First-principles data

We ran RPBE//rev-vdW-DF2 on the reaction Rh(EtCp)(chd)* → Rh(cyclo[C(CHCH3)CHCHCHCH])(chd)* + H* on Rh(211) precovered with 7.3 CO per nm² (1.78 nm² cell, chd: 1,3-cyclohexadiene) (remark: the reactant is unbound in this method, so this means little) and found that its activation barrier from the adsorbed reactant is 1.11 eV.

We ran r2SCAN ΔSCF on r2SCAN+rVV10 geometries on a C atom (in CH3; bonded to 3 H, and to Pt of the surface) of the adsorbed product of the step SiMe3* → SiMe2* + Me* (earlier: SiMe3(NMe2) dissociates at its bond to NMe2) on clean (111) surface of platinum (adsorption density 0.94 nm⁻²) (remark: not checked against measurements; the program warned about the relaxation's electronic state; the product may have lower forms) and found that its core-level C 1s binding-energy shift (relative to C bonded to 3 H and Si in gaseous SiMe3(NMe2), after adding the adsorbate-free surface's work function) is -0.75 eV, its initial-state part of the C 1s shift (relative to C bonded to 3 H and Si in gaseous SiMe3(NMe2), after adding the adsorbate-free surface's work function) is 2.23 eV and its final-state (screening) part of the C 1s shift (relative to C bonded to 3 H and Si in gaseous SiMe3(NMe2), after adding the adsorbate-free surface's work function) is -2.98 eV.

We ran PBEsol on HSE06 geometries on C on O's site next to Ti on Hf's site in monoclinic HfO2 (P21/c) (charge -1, spin 1/2, on the O site with 4 Hf at a mean 2.20 Å, about C1 symmetry) (remark: this charge is never the stable one) and found that its net spin on all the C atoms is 0.64 electrons, its net spin on all the Hf atoms is 0.12 electrons, its net spin on all the O atoms is 0.25 electrons and its net spin on all the Ti atoms is -0.01 electrons.

When a complex of a Be dopant on a Ga site and a B dopant on a Ga site in gallium mononitride (GaN) (net spin moment: 1 μB for charge 0, 0 μB for charge -1) is calculated with DFT-HSE06 (remark: the pair isn't bound at some charges; the carrier changes its orbital on the way; such barriers missed their lab check, and real ones can be far lower), the classical capture barrier from the configuration-coordinate curves (electron capture at charge 0) is 0.81 eV.

We ran r2SCAN-D4//ωB97X-D3(BJ) on the gas-phase ion-pair formation e⁻ + BMe2(tBu) → BMe2⁺ + tBu⁻ + e⁻ (remark: not checked against measurements) and found that its thermochemical threshold energy at 0 K is 9.87 eV.

When an ordered monolayer of the thiol C11H24OS (R-SH → RS* + ½ H2, R = 11-hydroxyundecyl) on bare Ta(110) (3.72 molecules per nm², 2 per cell) is calculated with rev-vdW-DF2 (remark: this kind of calculation missed its lab check), the monolayer thickness (from the uncoated surface's top atom to the molecules', not counting H) is 12.1 Å.

When Hf on Al's site next to La on Al's site in alpha-Al2O3 (R-3c) (charge 0, spin 1/2, about C3 symmetry, nucleus: O with 3 Al at 1.84 to 1.98 Å and 1 Hf at 2.06 Å, 2.06 Å from the atom with the most spin, mean of 3 alike) is calculated with DFT-HSE06, the principal ¹⁷O hyperfine value (smallest in size) is 3.52 MHz, the principal ¹⁷O hyperfine value (middle in size) is 3.82 MHz, the principal ¹⁷O hyperfine value (largest in size) is -3.94 MHz and the core-polarization part of the isotropic ¹⁷O hyperfine coupling is 1.24 MHz.

We ran r2SCAN+rVV10 on the reaction Br* + H* → HBr(g) (recombinative desorption) at an adatom and the nearest rest atom (Ge-Br and Ge-H) on otherwise clean Si(111)-2×2 with adatoms (1.54 nm² cell) (remark: not checked against measurements) and found that its reaction energy (to the separated products) is 1.82 eV.

We ran PBEsol ΔSCF on HSE06 geometries on a Ga atom (bonded to 5 O at 1.81 to 2.21 Å; 3.7 Å from the defect's centre; 0.9 Å into the amorphous InGaZnO4 from the interface) at C on O's site with added H (charge +7; 4.6 Å into the amorphous InGaZnO4 from the interface) in a stack of amorphous Al2O3 on amorphous InGaZnO4 (remark: atoms' shifts narrowly missed their lab check; one small model of the interface; includes a wider rearrangement of the stack; an unsure alignment; atoms move off their sites) and found that its core-level Ga 2p binding-energy shift (relative to the same atom without the defect) is 1.67 eV, its initial-state part of the Ga 2p shift (relative to the same atom without the defect) is 1.60 eV and its final-state (screening) part of the Ga 2p shift (relative to the same atom without the defect) is 0.07 eV.

We ran HSE06//r2SCAN+rVV10 on an individual bismuth atom adsorbed on Si(111) whose outermost atoms are each terminated by one fluorine atom (remark: the same calculation in r2SCAN+rVV10 missed its lab check on barriers; the adatom is metastable, as it's lower once it enters or rearranges the surface; an idealized termination) and found that its hopping diffusion barrier in the easiest direction is 0.001 eV.

We ran r2SCAN ΔSCF on r2SCAN+rVV10 geometries on a Cl atom (bonded to Ga of the surface) of reacted SiH2Cl2 (split into ClH2Si (on As) and Cl (on Ga)) on pristine In0.5Ga0.5As (110) facet (adsorption density 0.69 nm⁻²) (remark: not checked against measurements; the alloy is an ordered stand-in; other products may be lower) and found that its core-level Cl 2p3/2 binding-energy shift (relative to Cl bonded to Si in gaseous SiH2Cl2) is -3.67 eV, its initial-state part of the Cl 2p3/2 shift (relative to Cl bonded to Si in gaseous SiH2Cl2) is -1.31 eV and its final-state (screening) part of the Cl 2p3/2 shift (relative to Cl bonded to Si in gaseous SiH2Cl2) is -2.36 eV.

We ran DFT (LDA) on 1L AlInS3 (α-In2Se3 prototype, bottom→top S-Al-S-In-S) (the polar form is the one with its fourfold metal below, in a form with sixfold metals and the middle anion off-centre, on the polar form's lattice) (remark: not checked against measurements) and found that its energy relative to the polar form is 65.92 meV per 5-atom cell.

When CH3CH2I* → CH3CHI* + H* on Ru(0001) precovered with 1.3 hfac nm⁻² (1.59 nm² cell, hfac: hexafluoroacetylacetonate) is calculated with optB88-vdW//rev-vdW-DF2 (remark: the same calculation in rev-vdW-DF2 missed its lab check on clean surfaces' barriers; only an estimate, as no saddle converged; the clean surface's cell may differ in width; the clean surface's value is doubtful; further bonds break past the saddle), the energy of the transition state less that on the clean surface, both relative to the gas is 0.10 eV.

When the gas-phase ion-pair formation e⁻ + MgCpPh → MgPh⁺ + Cp⁻ + e⁻ is calculated with PBE0-D3(BJ)//ωB97X-D3(BJ) (remark: not checked against measurements), the thermochemical threshold energy at 0 K is 8.39 eV.

When an extra Sb atom in amorphous AlN (charge +2, mean over cells' lowest sites) is calculated with DFT-r2SCAN (remark: this method missed its lab check; a learned potential made the glass), the distance from Sb to its nearest atom is 2.04 Å.

When Sc migration by the vacancy mechanism in TiB2 (P6/mmm) (on Ti's site, paired with a vacancy of Ti) is calculated with optB86b-vdW on r2SCAN geometries (remark: not checked against measurements; may not be converged with the cell's size), the solute-vacancy binding energy (positive if they attract) is -0.12 eV.

When W on In's site next to a vacancy of In in InGaZnO4 (P2/m) (Ga and Zn ordered in rows, charge -1, spin 1/2, on the In site with 6 O at a mean 2.19 Å and the In site with 6 O at a mean 2.19 Å, about C1 symmetry) is calculated with DD-PBE0 on HSE06 geometries (remark: sensitive to the k-mesh), the net spin on all the Ga atoms is 0.01 electrons, the net spin on all the In atoms is 0.04 electrons, the net spin on all the O atoms is 0.19 electrons, the net spin on all the W atoms is 0.76 electrons and the net spin on all the Zn atoms is 0.00 electrons.

When a single interstitial Ir atom in a-Ta36Si14N50 (starting positions at the largest voids, after relaxation, mean over sites) is calculated with PBEsol on r2SCAN geometries (remark: not checked against measurements; a learned potential made the glass; the glass settled further at some sites; an estimate, as the glass settled further at some sites), the solution energy (against bulk Ir) is 0.33 eV.

When a neutral Cd atom on Al's site in AlAs(110) clean surface (surface cell area 1.36 nm²) is calculated with r2SCAN+rVV10 (remark: this method missed its lab check), the segregation energy from the sixth atomic layer to the top atomic layer (negative if favourable) is -0.76 eV, the segregation energy from the sixth atomic layer to the second atomic layer (negative if favourable) is -0.19 eV, the segregation energy from the sixth atomic layer to the third atomic layer (negative if favourable) is -0.09 eV and the segregation energy from the sixth atomic layer to the fourth atomic layer (negative if favourable) is -0.01 eV.

We ran r2SCAN+rVV10 + harmonic transition-state theory on rescaled r2SCAN geometries and vibrations on Cl migration by the interstitial mechanism in MoP (P-6m2) (on the way Cl takes a site of P and pushes that atom out, in the fastest direction, along [001]) (remark: not checked against measurements; the small cell strains the saddle, raising its energy; one saddle of the network is mostly a move of host atoms, with an assumed prefactor; most of the impurity would be trapped at vacancies, so a measured diffusivity would be lower; reaching this path from the most stable site may cost more) and found that its log10 of the diffusivity in m²/s (100 °C) is -42.4, its log10 of the diffusivity in m²/s (400 °C) is -25.9, its log10 of the diffusivity in m²/s (800 °C) is -18.3, its activation energy of diffusion (Arrhenius slope at 400 °C) is 2.74 eV and its log10 of the diffusion prefactor D0 in m²/s (400 °C) is -5.4.

We ran optB88-vdW//rev-vdW-DF2 on Hhfac adsorbed on Al/Cu-terminated θ-CuAl2(101) (Hhfac: hexafluoroacetylacetone (enol)) (remark: the same calculation in rev-vdW-DF2 missed its lab check on binding energies) and found that its harmonic free energy of adsorption at 10 Pa (200 °C) is -0.63 eV, its harmonic free energy of adsorption at 10 Pa (300 °C) is -0.34 eV and its harmonic free energy of adsorption at 10 Pa (400 °C) is -0.05 eV.

We ran DFT-r2SCAN on a •N≡Ga3 dangling bond with an added F, near the interface of Al2SiO5 on GaN(0001) (1.2 Å into the GaN from its (000-1) nitrogen-face interface with Al2SiO5 (interface 2)) (remark: one site in one model; a lower structure may be missing; the passivant doesn't stay bonded at the defect; the defect moves or rebonds away from this site; its depth differs with its charge; the same calculation in HSE06 missed its lab check) and found that its transition level above valence band of GaN (-1/-2) is 1.65 eV.

When bond scission HCOOH* → CHOH* + O* on Mo(110) bearing 1.1 coadsorbed toluene per nm² (1.75 nm² surface supercell) is calculated with rev-vdW-DF2 (remark: this method missed its lab check on clean surfaces' barriers; any barrier to entering the layer is left out), the energy of the transition state relative to the gas-phase reactant is -1.21 eV.

We ran r2SCAN+rVV10 on the added Co atom (originally bonded to 4 Cl) carrying 1 NMe3 on CoCl2(10-14) surface with one added formula unit of CoCl2 (surface unit cell of 1.49 nm²) and found that its Bader charge of the Co atom is 1.16 e, its total Bader charge of the ligands is 0.17 e, its outward displacement of the Co atom is 0.65 Å, its length of the Co atom's shortest bond to the surface is 2.22 Å and its number of the Co atom's remaining bonds to the surface is 3.